Al diffusion along the Σ11 (332)[11̄0] symmetric tilt grain boundary in fcc Cu
functional: DFT-PBEsol
remark: the same calculation in r2SCAN missed its lab check; may depend on the cell's width
activation energy in the easiest direction minus the bulk's: -0.71 eV
activation energy in the easiest direction minus the bulk's, plus the segregation energy: -0.88 eV

amorphous In-Ga-Zn oxide (In:Ga:Zn = 10:1:1), In atom (bonded to 5 O; 2.75 Å from the defect) at an O vacancy holding one H (charge +1; as H on metal; the missing O was bonded to 3 In and 1 Zn; nearest metals In at 2.2 Å, In at 2.3 Å, Zn at 2.7 Å, In at 2.7 Å and Zn at 3.6 Å)
functional: LAK on r2SCAN geometries
remark: such values missed their lab check, which had only other elements; a learned potential made the glass
quadrupole coupling C_Q of ¹¹⁵In: -418 MHz

AlN(101̄0) surface with one NH₂ bonded to each topmost Al atom and one H to each topmost N atom, reaction N-AlEt2* + NH2 → N-AlEt(CH2CH2)* + NH3 (hydrogen abstraction by a radical; following N-H* + AlEt3 → N-AlEt2* + C2H6; the grafted Al is bonded to one N and one NH2 of the surface), 0.93 nm² cell
functional: r2SCAN+rVV10
remark: charges from the smooth valence density
Bader charge of the reacting C atom at the transition state: -0.04 e
Bader charge of the reacting H atom at the transition state: 0.18 e
Bader charge of the reacting N atom at the transition state: -0.97 e

amorphous Ga2O3, O atom (bonded to 3 Ga; 3.33 Å from the defect) at an O vacancy holding one H (charge -1; as H on metal; the missing O was bonded to 3 Ga; nearest metals Ga at 2.0 Å, Ga at 2.0 Å, Ga at 2.6 Å, Ga at 2.7 Å and Ga at 3.0 Å)
functional: HSE06 on r2SCAN geometries
remark: such values missed their lab check; a learned potential made the glass; metals trap two of the electrons
quadrupole coupling C_Q of ¹⁷O: 5.10 MHz

Al(C₂H₅)₂(acetylacetonate) adsorbed on Al/Ru-terminated RuAl(110), acac: acetylacetonate
functional: rev-vdW-DF2
remark: this method missed its lab check
adsorption energy (negative if bound): -2.54 eV
formation energy (against Al(s), CH4(g), H2O(g) and H2(g)): 3.70 eV

clean Rh(111), surface Rh atom (bonded to 9 Rh, and to Pt of the adsorbate; level with the adsorbate-free surface's top heavy atom; one of 2 alike) beside intact adsorbed Pt(MeCp)Me3, coverage 1.01 per nm²
functional: r2SCAN on r2SCAN+rVV10 geometries
remark: partly dissociated, with a bond stretched by over 18%
Bader charge of Rh (ground state): -0.07 e
Bader charge of Rh (with the core hole, counting its charge): -0.18 e
range of the initial-state Rh 3d5/2 shifts over the like atoms (highest less lowest): 0.23 eV

amorphous InZnO_x (In/Zn = 1/5), Zn atom (bonded to 3 O and 1 H; to 3 O without the defect; 1.64 Å from the defect) at interstitial H (charge -1; as H on metal; nearest metals Zn at 1.6 Å, Zn at 1.6 Å, Zn at 2.6 Å, Zn at 2.7 Å and Zn at 2.9 Å)
functional: DFT-r2SCAN
remark: not checked against measurements; a learned potential made the glass; the structure isn't a minimum in HSE06; usually not the lowest form at this charge; includes a lasting rearrangement of the glass; without the cell's charged background, about 0.2 eV higher per unit of positive charge; with the core hole its sign may differ
initial-state Zn 1s binding-energy shift (relative to its element's mean in the defect-free film): 0.48 eV
initial-state Zn 1s binding-energy shift (relative to the same atom without the defect): -0.37 eV

freestanding (010)-oriented HfO₂ thin film 6 cation layers thick, cut from the ferroelectric orthorhombic Pca2_1 phase, polar axis c, with 2 NH3 taken up on each face per 26 Å² cell
functional: LDA on r2SCAN+rVV10 geometries
remark: not checked against measurements
surface energy (mean of both faces, relative to the crystal and free NH3 at 0 K): 0.03 J/m²
energy relative to the bulk monoclinic (P21/c) phase and free NH3 at 0 K: 56.7 meV per cation

amorphous GaZnO_x (Ga/Zn = 1/2), O atom (bonded to 2 Ga and 2 Zn; 2.80 Å from the defect) at an O vacancy (charge +2; the missing O was bonded to 1 Ga and 3 Zn; nearest metals Zn at 2.1 Å, Ga at 2.3 Å, Zn at 2.5 Å, Zn at 2.7 Å and Zn at 2.9 Å)
functional: HSE06 on r2SCAN geometries
remark: such values missed their lab check; a learned potential made the glass; includes a lasting rearrangement of the glass
quadrupole coupling C_Q of ¹⁷O: -3.97 MHz

bare Mo(110), band of the antisymmetric Mo-C stretch of C bonded to Co, three Mo and O (the higher in wavenumber of 2 such; one mode per cell) at the reacting site after the step CoCp(CO)2 → Co(C5H5)(CO)* + CO*, 1.1 nm² cell
functional: DFT-PBEsol
remark: the product may have lower forms
mean length of the stretching bonds: 2.122 Å

zinc-blende SiGe (No. 216), point defect Zn(Si), an ordered alloy, charge 0, spin 1, about C3v symmetry, nucleus: Si with 4 Ge at 2.37 to 2.41 Å, 2.37 Å from the atom with the most spin, mean of 3 alike
functional: DFT-HSE06
remark: probably depends on the cell's size; the isotropic part lacks core polarization
principal ²⁹Si hyperfine value (smallest in size): 1.83 MHz
principal ²⁹Si hyperfine value (middle in size): 3.37 MHz
principal ²⁹Si hyperfine value (largest in size): 4.46 MHz

Ir-for-Ti substitution in amorphous Ti₄₂C₁₇N₄₁, mean over sites
functional: PBEsol on r2SCAN geometries
remark: not checked against measurements; a learned potential made the glass; only 2 sites gave a value; sites were chosen for an easy hop of the host's atom
binding energy to a neighbouring Ti vacancy (positive if they attract): -0.37 eV
activation energy of the vacancy hop relative to Ti's own (barrier difference less binding): 0.08 eV